{"formula": "TiNb2Cu", "sg": "P4mm", "xc": "PET-OMat-S (machine-learned potential)", "lowest zone-center optical phonon frequency (negative if imaginary) [cm⁻¹]": 119.4}